Simulation summary

r2SCAN+rVV10 predicts that an In₂Sr₅P₆(110) slab (Pbam) (a half layer of Sr termination above In, from the bulk band edges) has a VBM depth below vacuum of 3.10 eV.
r2SCAN with HSE06 band edges gives the Be_B defect in Ba₃AlB₃O₉ (R3̄) (in the growth that favours it most) a defect formation enthalpy with the Fermi energy at midgap of 0.46 eV.
r2SCAN with HSE06 band edges gives the Co_Ti defect in rutile TiO₂ an unpaired electron count at charge +1 of 2, an unpaired electron count at charge 0 of 1, an unpaired electron count at charge -1 of 0.00, an unpaired electron count at charge -2 of 3 and an unpaired electron count at charge -3 of 2.
r2SCAN with HSE06 band edges gives Nd on Y's site in Y2OS2 (P21/c) (site 4e at 0.36 0.55 0.25, in the growth that favours it most) a defect formation enthalpy with the Fermi energy at midgap of 0.29 eV.
r2SCAN+rVV10 with HSE06 band edges gives the Si_S defect in SmCsSiS₄ (P2₁2₁2₁) (site 4a at 0.12 0.07 0.22) a ZPL position for electron capture by a center of charge +1 of 2.01 eV, a reorganisation energy λ for electron capture by a centre of charge +1 of 0.55 eV, a mean phonon energy Eph for capture of an electron by the +1 charge state of 33 meV, a configuration-coordinate crossing-point barrier for electron capture by the +1 charge state of 0.98 eV, an emission maximum assuming radiative electron capture by a center of charge +1 of 1.47 eV and an emission FWHM at 300 K for electron capture in charge state +1 of 0.42 eV.
r2SCAN with HSE06 band edges predicts that interstitial Cu in Cu3AsS4 (I-42m) (in the growth that favours it most) (remark: further charges may be stable) has a formation energy at the VBM for charge state +1 of 1.25 eV.
r2SCAN+rVV10 with HSE06 band edges gives the V_Al defect in ordered In₀.₇₅Al₀.₂₅Sb (P4̄3m) a transition level ε(+/3-) measured from the VBM of 0.39 eV and a transition level ε(+/3-) measured down from the CBM of 0.45 eV.
r2SCAN meta-GGA predicts that the (010) surface of NH4LiSO4 (Pna21) (ending in H over H, NO and 2 H) has a Δz of surface H (positive away from the slab center) of -0.22 Å.
r2SCAN with HSE06 band edges predicts that the Hᵢ defect in CdAg₂SiS₄ (Pmn2₁) (in the growth that favours it most) has a formation energy at the VBM for charge state +1 of 0.38 eV and a formation energy at the VBM for charge state -1 of 3.42 eV.
r2SCAN meta-GGA predicts that an Ir₆Zr₂B(111) slab (Fm3̄m) (ZrIr₃ termination above B) has a specific surface energy of 2.56 J m-2.
r2SCAN+U predicts that a random alloy of (V₀.₆₂₅Ga₀.₃₇₅)₂O₃ (C2/c) has an average nearest-neighbor distance d(V–O) of 2.03 Å and an average nearest-neighbor distance d(Ga–O) of 2.01 Å.
r2SCAN+U gives a GaFeF₆(011̄2) slab (R3̄) (a half layer of F termination above 2 F, FeGa, 2 F and 2 F, from the bulk band edges) a VBM depth below vacuum of 10.84 eV.